According to ωB97M-V/SMD//B3LYP-D4, the first intermediate in the aqueous cleavage of the Si-Si bond of SiH3-SiH3 (a cluster model of silicon) by OH⁻ (no further explicit waters, etchant at 1 mol/L, associative path; at this point: adduct) has a Si-Si Wiberg bond order (bond to the leaving group) of 0.74, an intrinsic atomic orbital charge on the central Si of 0.73 e, an intrinsic atomic orbital charge on the leaving Si of 0.11 e and a Si-O Wiberg bond order (new bond) of 0.46. According to r2SCAN on r2SCAN+rVV10 geometries, a C atom (bonded to 2 H and 2 C; one of 5 alike) of intact adsorbed (1,5-cyclooctadiene)(ethylcyclopentadienyl)iridium on Ir(111), with a quarter layer of O in fcc hollows (2×2) (coverage 0.98 per nm²) has a Bader charge of C (ground state) of 0.03 e and a range of the initial-state C 1s shifts over the like atoms (highest less lowest) of 0.74 eV. At the r2SCAN+rVV10 level, a free-standing (111) film of 5 cation layers cut from non-polar orthorhombic (Pbcn) Hf0.5Zr0.5O2 (indexed on a 4.9 × 5.7 × 5.2 Å cell, Hf and Zr in alternate planes, with 2 × (O replaced by NH) on each face per 48 Å² cell) (remark: not checked against measurements; it may have no barrier to the lower form; sensitive to the arrangement of H; only metastable) shows a mean cation Bader charge in cation layer 1 (counted from the face with the higher vacuum level) of 2.57 e, a mean cation Bader charge in cation layer 2 (counted from the face with the higher vacuum level) of 2.68 e, a mean cation Bader charge in cation layer 3 (counted from the face with the higher vacuum level) of 2.68 e, a mean cation Bader charge in cation layer 4 (counted from the face with the higher vacuum level) of 2.68 e and a mean cation Bader charge in cation layer 5 (counted from the face with the higher vacuum level) of 2.56 e. At the PBEsol ΔSCF on r2SCAN+rVV10 geometries level, a B atom (bonded to 4 H and B; one of 2 alike) of intact adsorbed B2H6 on distorted, bare (100) slab of cubic TaN (coverage 0.65 per nm²) (remark: its lab check passed, but had no case like this; the thin slab distorts; the surface is metastable, as it has a lower form; the slab is probably too thin, so it may be 0.4 eV off; at best metastable, as a reacted form is lower) shows a core-level B 1s binding energy (from the Fermi level, calibrated to one measured line) of 189.90 eV. At the harmonic transition-state theory on RPBE//rev-vdW-DF2 level, the reaction MoH2Cp2* → MoH2(Cp)* + (Cp)* on Si-terminated tetragonal MoSi2(112) precovered with 3.6 N(CH3)2 per nm² (1.65 nm² cell) (remark: a lower path may have been missed; DFT didn't follow the whole path; may be too fast, as any rise to the separated fragments isn't counted; the reactant is unbound in this method, so this means little) shows a log10 of the forward rate constant in s⁻¹ (200 °C) of -4.8, a log10 of the forward rate constant in s⁻¹ (300 °C) of -1.6 and a log10 of the forward rate constant in s⁻¹ (400 °C) of 0.6. At the harmonic transition-state theory on optB88-vdW//rev-vdW-DF2 level, the reaction TiCpCl3* → TiCl3* + (Cp)* on Al-terminated Al3Ti(110) precovered with 7.1 CH3 per nm² (1.4 nm² cell) (remark: the same calculation in rev-vdW-DF2 missed its lab check on clean surfaces' barriers; an adsorbed state may be short-lived; the layer has a lower arrangement that the search missed; the program warned about an electronic state; the layer rearranges into a lower form than its reference; the search may have missed a lower arrangement of the layer; the layer is metastable; only an estimate, as no saddle converged; may be too fast, as any rise to the separated fragments isn't counted) shows a log10 of the forward rate constant in s⁻¹ (200 °C) of -25.9, a log10 of the forward rate constant in s⁻¹ (300 °C) of -19.1 and a log10 of the forward rate constant in s⁻¹ (400 °C) of -14.2. At the HSE06 level, a Ge dopant on a Si site (GeSi) in sinoite (disilicon dinitride oxide) (net spin 0 μB at charge 0 and 1 μB at charge -1) (remark: one charge is never the lowest (negative U); from an extrapolated curve; such values missed their lab check) shows a relaxation energy (charge -1, from the geometry of charge 0) of 1.98 eV and a Huang Rhys factor (charge -1, from the geometry of charge 0) of 48. According to r2SCAN on r2SCAN+rVV10 geometries, a C atom (in C10H29N5Ta; bonded to 3 H and N; C-N 1.51 Å; one of 2 alike) of reacted Ta(NMe2)5 (split into C8H23N4Ta (on N and Si), H (on N) and C2H6N (on Si)) on bare β-Si3N4(0001) (coverage 0.67 per nm²) (remark: the surface is metastable, as it has a lower form; other products may be lower) has a Bader charge of C (ground state) of 0.20 e, a Bader charge of C (with the core hole, counting its charge) of -0.83 e, an adsorbate's gain of Bader electrons with the core hole (which overstates the charge transfer) of 0.17 and a range of the initial-state C 1s shifts over the like atoms (highest less lowest) of 0.31 eV. According to PBEsol ΔSCF on r2SCAN+rVV10 geometries, a Br atom (bonded to H, and to Ga of the surface) of intact adsorbed HBr on clean GaN(10-10) slab (coverage 1.01 per nm²) (remark: not checked against measurements; at best metastable, as a reacted form is lower) has a core-level Br 3d5/2 binding-energy shift (relative to Br bonded to H in gaseous HBr) of -0.89 eV. According to r²SCAN, an In atom (bonded to 5 O; 3.60 Å from the defect) at an O vacancy (charge +2; the missing O was bonded to 4 In; nearest metals In at 1.8 Å, In at 2.4 Å, In at 2.9 Å, In at 3.0 Å and Zn at 3.2 Å) in indium zinc oxide (amorphous, 5 In per 1 Zn) (remark: not checked against measurements; a learned potential made the glass; without the cell's charged background, about 0.2 eV higher per unit of positive charge; with the core hole its sign may differ) has an initial-state In 1s binding-energy shift (relative to its element's mean in the defect-free film) of -0.26 eV and an initial-state In 1s binding-energy shift (relative to the same atom without the defect) of -0.08 eV. According to HISS + one-dimensional multiphonon theory with HSE06 coupling, a Cr dopant on a La site (CrLa) in hexagonal lanthanum sesquioxide (net spin 2 μB at charge +1 and 3 μB at charge 0) (remark: from an extrapolated curve; other routes probably dominate; such values missed their lab check badly, and real capture can be far faster) has a direct multiphonon capture cross-section at 300 K (electron capture at charge +1) of 3e-16 cm². At the r²SCAN level, scandium trialuminide (Al3Sc) (Pm-3m) (L12 structure, under a constant hydrostatic pressure of 4 GPa, in tension along [111], other stresses relaxed, stress and strain counted from the hydrostatic state) shows a volume change (at 15% tensile strain) of 11.7 %.